Computed values

Compound & Space group & Case & experiment & Method & Remark & Result \\
\hline
tantalum titanium platinum selenide (Ta2TiPt2Se10) & P1 & neutral Se interstitial (Se_i), calculated in a cell of 30 atoms & - & HSEsol & - & density of states within about 0.4 eV of the Fermi level 0.234 states/eV per atom \\
potassium gold bromide (KAuBr3) & C2/m & (100) slab, 10.8 Å slab & - & r²SCAN & - & electron affinity 4.99 eV \\
lead tin sulfide (PbSnS2) & P21/c & 2D sheet, layer count 1 & - & r²SCAN+rVV10 & - & cleavage energy 0.52 J/m2 \\
intermetallic Ti6InBi & Amm2 & neutral Ti vacancy (V_Ti) (site 3 of 4), calculated in a cell of 32 atoms & - & HSE06 & - & density of states within about 0.4 eV of the Fermi level 0.776 states/eV per atom \\
zirconium titanium vanadium sulfide (Zr2TiVS8) & P-3m1 & Cl replacing S (Cl_S) (site 1 of 4), 1/24 substitution & - & r²SCAN0 & - & net spin moment of the cell 4 μB \\
intermetallic MgCo & Fd-3m & neutral N interstitial defect (N_i), supercell size: 24 atoms, chemical potential limit: Mg-rich & - & LDA & doubtful: it includes the strain energy of another functional's geometry & formation energy -1.16 eV \\
intermetallic AuSn4 & - & slab cut parallel to the (010) plane, t ≈ 12 Å, outermost Sn atoms replaced with Ge & - & LDA & - & work function 4.53 eV \\
Zr2Ge & I4/mcm & - & - & MS2 & doubtful: it includes the strain energy of another functional's geometry & formation energy -0.84 eV/atom \\
B-Nb2O5 & C2/c & Al substituting for Nb, 1 in 8 & undoped Nb2O5 (U3O8 type): band gap 3.3 eV & r²SCANh & - & calculated widest gap near the Fermi level 2.205 eV; calculated gap between filled and empty levels 2.205 eV; net spin moment of the cell 2 μB; largest spin moment on one atom 0.828 μB \\
CaFeIrP2 & I-4m2 & (100) surface, 7.8 Å film & - & PBEsol+DMFT & doubtful: the cells may differ in a second way, such as a distortion that only some of them made, so their differences needn't come from the stated change & largest lasting moment of a d shell in the paramagnet 0.754 μB; largest instantaneous moment of a d shell 1.785 μB; mass enhancement of the quasiparticles 1.496 \\
titanium tungsten nitride (TiW3N4) & Imm2 & (100) slab, 4.3 Å slab & - & HSE12s & doubtful: it includes the strain energy of another functional's geometry & surface energy 2.98 J/m2 \\
cesium tin fluoride & Pnma & (010) slab, 9.0 Å slab & - & LDA & - & electron affinity 1.68 eV \\